Simulation summary

[transition-state theory on r²SCAN+rVV10] vitreous SiO₂, one Kr atom, at the migration bottleneck of one glass model, inside a ring with 9 Si and 9 O members, centred 2.58 Å from the nearest atom before gas insertion, tightest contact 2.84 Å from guest Kr to host O (remark: not checked against measurements; a learned potential made the glass; may hold only below about 10^5 Pa; uncertain by an order of magnitude or more): log_10 of the 25 °C dilute-gas permeability through that cell, expressed in mol s⁻¹ m⁻¹ Pa⁻¹ = -19.9
[transition-state theory on r²SCAN+rVV10] organosilica glass (SiCOH) with Si:CH3 = 3:2 (model composition Si₂₇C₁₈O₄₅H₅₄), one NH3 molecule, bottleneck of one cell, d(center–nearest atom) = 2.18 Å in the unperturbed host, guest–host d_min = 2.12 Å for H···H (remark: not checked against measurements; the glass is a bond-switching model; uncertain by an order of magnitude or more; a real film may be far more permeable): log_10 of the 25 °C dilute-gas permeability through that cell, expressed in mol s⁻¹ m⁻¹ Pa⁻¹ = -12.4, log_10 of the 200 °C dilute-gas permeability through that cell, expressed in mol s⁻¹ m⁻¹ Pa⁻¹ = -13.1, log_10 of the 400 °C dilute-gas permeability through that cell, expressed in mol s⁻¹ m⁻¹ Pa⁻¹ = -13.4
[transition-state theory on rev-vdW-DF2 on r²SCAN+rVV10 geometries] amorphous SiOCN with 11 at.% H (Si₄₀O₄₀N₁₈C₁₀H₁₄ model), one HCl molecule (remark: not checked against measurements; the glass is a bond-switching model; may hold only below about 10^3 Pa; for the intact gas, which may also react with the glass; uncertain by an order of magnitude or more; a real film may be far more permeable): log10 of the permeation coefficient in mol/(m·s·Pa) (low-pressure limit, 25 °C, median of 5 cells) = -35.9
[transition-state theory on r²SCAN+rVV10] vitreous Si₄O₅N₂, one CH4 molecule, at the bottleneck of one simulation cell, within a ring of 6 Si, 1 N and 5 O, centered 2.07 Å from the nearest atom of the unperturbed glass, shortest contact H···O 1.82 Å (remark: not checked against measurements; a learned potential made the glass; uncertain by an order of magnitude or more; a real film may be far more permeable): log_10 of the 25 °C dilute-gas permeability through that cell, expressed in mol s⁻¹ m⁻¹ Pa⁻¹ = -74.8, log_10 of the 200 °C dilute-gas permeability through that cell, expressed in mol s⁻¹ m⁻¹ Pa⁻¹ = -53.0, log_10 of the 400 °C dilute-gas permeability through that cell, expressed in mol s⁻¹ m⁻¹ Pa⁻¹ = -42.0, log_10 of the 900 °C dilute-gas permeability through that cell, expressed in mol s⁻¹ m⁻¹ Pa⁻¹ = -30.7
[transition-state theory on rev-vdW-DF2 on r²SCAN+rVV10 geometries] hydrogenated amorphous silicon carbonitride (a-SiCN:H, 39 at.% H, Si₃₆N₂₂C₂₈H₅₄ cell), one CO2 molecule (remark: not checked against measurements; the glass is a bond-switching model; for the intact gas, which may also react with the glass; uncertain by an order of magnitude or more; a real film may be far more permeable; in some cells the top is approximate, as no saddle converged): log10 of the permeation coefficient in mol/(m·s·Pa) (low-pressure limit, 200 °C, median of 5 cells) = -19.3, log10 of the permeation coefficient in mol/(m·s·Pa) (low-pressure limit, 400 °C, median of 5 cells) = -18.1
[transition-state theory on rev-vdW-DF2 on r²SCAN+rVV10 geometries] amorphous organosilicate dielectric (SiCOH) averaging 0.33 methyl groups per silicon atom (simulated as Si₃₀C₁₀O₅₅H₃₀), one HF molecule (remark: not checked against measurements; the glass is a bond-switching model; uncertain by an order of magnitude or more; a real film may be far more permeable; in some cells a lower path may be missing, or the gas only turns or shifts at the saddle): log10 of the permeation coefficient in mol/(m·s·Pa) (low-pressure limit, 200 °C, median of 5 cells) = -12.9, log10 of the permeation coefficient in mol/(m·s·Pa) (low-pressure limit, 400 °C, median of 5 cells) = -13.0
[transition-state theory on r²SCAN+rVV10] hydrogenated amorphous carbon (a-C:H) with 36% H (modelled as C96H54), one CO2 molecule, at one cell's bottleneck, in a ring of 24 C atoms, centred 2.03 Å from the nearest atom of the undisturbed glass, closest contact O to H 1.91 Å (remark: not checked against measurements; the glass is a bond-switching model; for the intact gas, which may also react with the glass; uncertain by an order of magnitude or more; a real film may be far more permeable): log_10 of the 200 °C dilute-gas permeability through that cell, expressed in mol s⁻¹ m⁻¹ Pa⁻¹ = -25.4, log_10 of the 400 °C dilute-gas permeability through that cell, expressed in mol s⁻¹ m⁻¹ Pa⁻¹ = -22.5
[transition-state theory on r²SCAN+rVV10] hydrogenated a-SiC containing 42 atom % H (Si₄₀C₄₄H₆₀ supercell), one Kr atom, diffusion bottleneck in a single cell, its center 1.01 Å from the closest atom of the guest-free glass, closest contact d(Kr–H) = 2.29 Å (remark: not checked against measurements; the glass is a bond-switching model; uncertain by an order of magnitude or more; a real film may be far more permeable): log_10 of the 25 °C dilute-gas permeability through that cell, expressed in mol s⁻¹ m⁻¹ Pa⁻¹ = -68.9, log_10 of the 200 °C dilute-gas permeability through that cell, expressed in mol s⁻¹ m⁻¹ Pa⁻¹ = -48.8, log_10 of the 400 °C dilute-gas permeability through that cell, expressed in mol s⁻¹ m⁻¹ Pa⁻¹ = -38.6
[transition-state theory on r²SCAN+rVV10] hydrogenated a-Si containing 10 atomic percent hydrogen (represented by H₁₂Si₁₀₈), one H2O molecule, one cell's bottleneck, ring atoms: 10 Si, center to nearest atom of undisturbed glass: 1.96 Å, shortest contact: O–Si 1.94 Å (remark: not checked against measurements; a learned potential made the glass; bonds of the glass change; for the intact gas, which may also react with the glass; the gas is partly an ion, which semilocal DFT favours; a lower path may be missing; uncertain by an order of magnitude or more; a real film may be far more permeable): log_10 of the 200 °C dilute-gas permeability through that cell, expressed in mol s⁻¹ m⁻¹ Pa⁻¹ = -43.7, log_10 of the 400 °C dilute-gas permeability through that cell, expressed in mol s⁻¹ m⁻¹ Pa⁻¹ = -35.5
[transition-state theory on r²SCAN+rVV10] amorphous organosilica (SiCOH) with a quarter of its siloxane linkages replaced by Si-CH2-Si (represented by Si32C16O48H32), one CO molecule, at one cell's bottleneck, in a ring of 8 Si, 2 C and 6 O atoms, centred 2.13 Å from the nearest atom of the undisturbed glass, closest contact O to H 2.21 Å (remark: not checked against measurements; the glass is a bond-switching model; uncertain by an order of magnitude or more; a real film may be far more permeable): log_10 of the 25 °C dilute-gas permeability through that cell, expressed in mol s⁻¹ m⁻¹ Pa⁻¹ = -29.8, log_10 of the 200 °C dilute-gas permeability through that cell, expressed in mol s⁻¹ m⁻¹ Pa⁻¹ = -24.6, log_10 of the 400 °C dilute-gas permeability through that cell, expressed in mol s⁻¹ m⁻¹ Pa⁻¹ = -21.8
[transition-state theory on r²SCAN+rVV10] amorphous SiBCN with 8% H (modelled as Si28B24N54C8H10), one Ar atom, at one cell's bottleneck, in a ring of 4 Si, 3 B and 7 N atoms, centred 1.73 Å from the nearest atom of the undisturbed glass, closest contact Ar to H 2.07 Å (remark: not checked against measurements; the glass is a bond-switching model; uncertain by an order of magnitude or more; a real film may be far more permeable): log_10 of the 200 °C dilute-gas permeability through that cell, expressed in mol s⁻¹ m⁻¹ Pa⁻¹ = -60.5, log_10 of the 400 °C dilute-gas permeability through that cell, expressed in mol s⁻¹ m⁻¹ Pa⁻¹ = -46.8
[transition-state theory on r²SCAN+rVV10] BPSG with an atomic ratio B:P:Si = 3:2:14 (modeled as Si₂₈B₆P₄O₇₅), one CO molecule (remark: not checked against measurements; the glass is a bond-switching model; uncertain by an order of magnitude or more; a real film may be far more permeable; in some cells what the saddle joins is unconfirmed, or the top is approximate, as no saddle converged): log10 of the permeation coefficient in mol/(m·s·Pa) (low-pressure limit, 25 °C, median of 5 cells) = -27.8, log10 of the permeation coefficient in mol/(m·s·Pa) (low-pressure limit, 200 °C, median of 5 cells) = -23.2, log10 of the permeation coefficient in mol/(m·s·Pa) (low-pressure limit, 400 °C, median of 5 cells) = -20.8, log10 of the permeation coefficient in mol/(m·s·Pa) (low-pressure limit, 900 °C, median of 5 cells) = -18.2
[transition-state theory on r²SCAN+rVV10] amorphous silicon oxycarbide with 9% C and no H (modelled as Si42C10O64), one N2 molecule, at one cell's bottleneck, in a ring of 12 Si, 1 C and 11 O atoms, centred 2.82 Å from the nearest atom of the undisturbed glass, closest contact N to O 2.90 Å (remark: not checked against measurements; the glass is a bond-switching model; for the intact gas, which may also react with the glass; the top is approximate, as no saddle converged; uncertain by an order of magnitude or more; a real film may be far more permeable): log_10 of the 25 °C dilute-gas permeability through that cell, expressed in mol s⁻¹ m⁻¹ Pa⁻¹ = -13.2, log_10 of the 200 °C dilute-gas permeability through that cell, expressed in mol s⁻¹ m⁻¹ Pa⁻¹ = -13.5, log_10 of the 400 °C dilute-gas permeability through that cell, expressed in mol s⁻¹ m⁻¹ Pa⁻¹ = -13.6, log_10 of the 900 °C dilute-gas permeability through that cell, expressed in mol s⁻¹ m⁻¹ Pa⁻¹ = -13.6